With r2SCAN+rVV10, we obtain for Sb3Te7 in R-3m a V/N of 32.3 A^3/atom.
Calculations on ScWAs3 in C2/m with r2SCAN+rVV10 yield a V/N of 20.2 A^3/atom.
With r²SCAN, we obtain for TaSbAs in C2/m, No. 12 a V/N of 20.3 A^3/atom.
With r2SCAN+rVV10, we obtain for Au2PtO5 in P2_1/c, No. 14 a V/N of 12.8 A^3/atom.
With r²SCAN, we obtain for Nb3AlO6 in R3m, No. 160 a V/N of 12.0 A^3/atom.
With r²SCAN, we obtain for Cu5O4F in P-1 a V/N of 11.2 A^3/atom.
With r²SCAN, we obtain for Ti6CN in P-31c, No. 163 a V/N of 14.1 A^3/atom.
With r2SCAN+rVV10, we obtain for WRu2O7 in P2_1, No. 4 a V/N of 10.9 A^3/atom.
Calculations on WFeBr3Cl3 in Pmma, No. 51 with r2SCAN+U+rVV10 yield a V/N of 27.0 A^3/atom.
Calculations on Ca11Fe2O14 in P-3m1 with r2SCAN+U yield a V/N of 13.4 A^3/atom.
With r²SCAN, we obtain for Re2MoNaO6 in P-1, No. 2 (no spin) a V/N of 10.7 A^3/atom.
Calculations on NiW2C2 in Imm2, No. 44 with r²SCAN yield a V/N of 10.8 A^3/atom.